Calculated properties

When AgAlS2 in P3m1 (under +3% shear between [1-100] and [0001]) is calculated with DFT-HSE06, the m_e* is 0.22 m_e.
We ran DFT-r2SCAN on As2Ba4NPZn2 in Pm (remark: doubtful) and found that its m_e* is 0.33 m_e.
When Mg3S2Se4Zn3 in Cm is calculated with DFT-r2SCAN, the m_e* is 0.19 m_e.
We ran GLLB-SC on B4Mg in Pnma and found that its m_e* is 0.47 m_e.
When CF2N2Sr2 in P-3m1 is calculated with DFT-HSE06, the m_e* is 0.61 m_e.
We ran DFT-HSE06 on FNa3Te in Pm-3m (+0.5% (001) biaxial strain) and found that its m_e* is 0.25 m_e.
We ran r²SCAN+rVV10 on ScBiS3 in R3c (-1% biaxial strain in the (0001) plane) and found that its m_e* is 0.70 m_e.
We ran HSE12 on Mg5TeSe4 in Immm (remark: doubtful) and found that its m_e* is 0.28 m_e.
We ran r²SCAN+rVV10 on C12H24N2S2 in P-1 (at 1.5 GPa) and found that its m_e* is 3.14 m_e.
We ran DFT-r2SCAN on β-Li3O4Ta (under uniaxial strain of +2% in the [001] direction, other dimensions fixed) (remark: doubtful) and found that its m_e* is 1.69 m_e.
We ran DFT-PBEsol on B3Ga4N7 in R3 and found that its m_e* is 0.54 m_e.
We ran optPBE-vdW on SrScAgTe3 in P21/m and found that its m_e* is 0.51 m_e.
When Cs2F6LiRh in Fm-3m is calculated with DFT-r2SCAN, the m_e* is 2.86 m_e.
When InS2Sc in P6_3/mmc is calculated with MGGAC, the m_e* is 0.42 m_e.
We ran DFT-r2SCAN on In2O4Pb in Fd-3m and found that its m_e* is 1.24 m_e.
When ordered Ba0.5Sr0.5Bi2O6 in C2/m (-1.6% (001) biaxial strain) is calculated with mBJ, the m_e* is 0.64 m_e.
When O2Si in P2_12_12_1 (+1% (001) biaxial strain) is calculated with HLE17, the m_e* is 0.59 m_e. In the lab, O2Si (amorphous) shows an electron mass of 0.5 m_e (film, tunnelling effective mass, thermally grown thin oxide, Fowler-Nordheim tunnelling).
When O2S in Aea2 (under uniaxial strain of +2% in the [010] direction, other dimensions fixed) is calculated with HSE06+D3, the m_e* is 2.85 m_e.
We ran DFT-PBEsol on Cu2HgS4Ti in I-42m (under uniaxial strain of +2.25% in the [100] direction, other dimensions fixed) (remark: doubtful: the gap is so narrow that the bands may be inverted) and found that its m_e* is 0.64 m_e.
When Nb2O5 in C2/m (under +3.38% shear between [100] and [010]) is calculated with DFT-HSE06, the m_e* is 0.73 m_e. Experimentally, unstrained Nb2O5 (phase not stated) has an electron mass of 3 m_e (density-of-states).
We ran r²SCAN+rVV10 on MgPb4S3Se2 in I4mm and found that its m_e* is 0.27 m_e.
When C9H5N in P-1 (+3% equibiaxial strain in (010), other strain components zero) is calculated with rVV10, the m_e* is 2.26 m_e.
We ran DFT-PBEsol on Cs2TlCl3 in Immm and found that its m_e* is 0.67 m_e.
We ran rSCAN on Ge4Se3Te in Pm (+1.6% uniaxial strain along [010]) and found that its m_e* is 0.28 m_e.